Task: estimate the PBEsol on HSE06 geometries result for a N substitutional on O next to a N substitutional on O (N$_{O}$–N$_{O}$) in ZnO (zinc monoxide) (charge +1, spin 1/2, about C1 symmetry, nucleus: Zn with 2 O at 1.98 to 2.00 Å, 1 N at 2.10 Å and 1 Zn at 2.57 Å, 2.81 Å from the atom with the most spin) (remark: this charge is never the stable one).
Answer: ⁶⁷Zn quadrupolar coupling constant C$_{Q}$ 21.4 MHz and N↑ − N↓ in the atom's Voronoi cell 0.039 electrons

Task: estimate the DD-PBE0 on HSE06 geometries result for a N substitutional on O next to a Sn substitutional on Ga (N$_{O}$–Sn$_{Ga}$) in InGaZnO$_{4}$ (indium gallium zinc oxide) [P2/m, No. 10] (Ga and Zn ordered in rows, charge +1, spin 1/2, on the O site with 2 Ga and 2 Zn at a mean 2.03 Å, about C1 symmetry, nucleus: Zn with 4 O at 1.93 to 2.04 Å, 2.52 Å from the atom with the most spin) (remark: the sign means little, as η is near 1).
Answer: ⁶⁷Zn quadrupolar coupling constant C$_{Q}$ 10.5 MHz